With HSE06 hybrid DFT, we obtain for Ca at the Zr position adjacent to Ti at the Zr position in monoclinic ZrO2 (space group P2_1/c, no. 14) (in its lowest form at each charge) (remark: the pair may not be bound; the supercell may bias an open shell's anisotropy; not checked against measurements) a change in formation energy at a hydrostatic volume change of -1.5% (charge -3, Fermi level at the valence band top) of 159 meV, a change in formation energy at a hydrostatic volume change of +1.5% (charge -3, Fermi level at the valence band top) of -125 meV, a change in formation energy at -2% biaxial strain in the (001) plane (charge -3, Fermi level at the valence band top) of 512 meV, a change in formation energy at +2% biaxial strain in the (001) plane (charge -3, Fermi level at the valence band top) of -385 meV, a change in formation energy at -1% strain under uniaxial stress along [100] (charge -3, Fermi level at the valence band top) of 150 meV and a change in formation energy at +1% strain under uniaxial stress along [100] (charge -3, Fermi level at the valence band top) of -151 meV.
With HSE06 hybrid DFT, we obtain for Ti on Hf's site next to a vacancy of O in monoclinic HfO2 (space group P21/c) (in its lowest form at each charge) (remark: the supercell may bias an open shell's anisotropy; not checked against measurements) a change in formation energy at a hydrostatic volume change of -1.5% (charge +1, Fermi level at the valence band top) of -70 meV, a change in formation energy at a hydrostatic volume change of +1.5% (charge +1, Fermi level at the valence band top) of 52 meV, a change in formation energy at -2% biaxial strain in the (001) plane (charge +1, Fermi level at the valence band top) of -228 meV, a change in formation energy at +2% biaxial strain in the (001) plane (charge +1, Fermi level at the valence band top) of 86 meV, a change in formation energy at -1% strain under uniaxial stress along [100] (charge +1, Fermi level at the valence band top) of -35 meV and a change in formation energy at +1% strain under uniaxial stress along [100] (charge +1, Fermi level at the valence band top) of 29 meV.
Calculations on Mg at the Al position adjacent to Zn at the Al position in AlN (in its lowest form at each charge) with HSE06 hybrid DFT (remark: not checked against measurements) yield a change in formation energy at a hydrostatic volume change of -1.5% (charge 0) of 180 meV, a change in formation energy at a hydrostatic volume change of +1.5% (charge 0) of -181 meV, a change in formation energy at -2% biaxial strain in the (001) plane (charge 0) of 407 meV, a change in formation energy at +2% biaxial strain in the (001) plane (charge 0) of -476 meV, a change in formation energy at -1% strain under uniaxial stress along [100] in the most favourable orientation (charge 0) of 52 meV and a change in formation energy at +1% strain under uniaxial stress along [100] in the most favourable orientation (charge 0) of -116 meV.
Calculations on Ti at the Si position adjacent to an interstitial N atom in 4H-SiC (in its lowest form at each charge) with HSE06 hybrid DFT (remark: the spin is unsure; not checked against measurements) yield a change in formation energy at a hydrostatic volume change of -1.5% (charge +1, Fermi level at the valence band top) of 301 meV, a change in formation energy at a hydrostatic volume change of +1.5% (charge +1, Fermi level at the valence band top) of -292 meV, a change in formation energy at -2% biaxial strain in the (001) plane (charge +1, Fermi level at the valence band top) of 466 meV, a change in formation energy at -1% strain under uniaxial stress along [100] in the most favourable orientation (charge +1, Fermi level at the valence band top) of 127 meV and a change in formation energy at +1% strain under uniaxial stress along [100] in the most favourable orientation (charge +1, Fermi level at the valence band top) of -56 meV.